Computed values

formula & symmetry & method & result \\
\hline
Ca$_6$SnGe$_2$ & Immm & r²SCAN & distance between nearest germanium atoms 2.58 angstrom; distance between the nearest calcium and germanium atoms 2.97 angstrom; distance between the nearest calcium and tin atoms 3.28 angstrom \\
Mn(NH$_3$)$_2$Br$_2$ & C2/m & r2SCAN+U+rVV10 & distance between the nearest nitrogen and hydrogen atoms 1.02 angstrom; distance between the nearest manganese and nitrogen atoms 2.18 angstrom; distance between the nearest hydrogen and bromine atoms 2.63 angstrom \\
C$_{17}$H$_{18}$OS$_2$ & Iba2 & r2SCAN+rVV10 & distance between the nearest carbon and hydrogen atoms 1.08 angstrom; distance between the nearest carbon and oxygen atoms 1.22 angstrom; distance between nearest carbon atoms 1.39 angstrom; distance between the nearest carbon and sulfur atoms 1.78 angstrom \\
Ba2Mg4ZnGa3 & P-4m2 & r²SCAN & distance between the nearest magnesium and gallium atoms 2.77 angstrom; distance between the nearest magnesium and zinc atoms 2.77 angstrom; distance between the nearest barium and gallium atoms 3.67 angstrom \\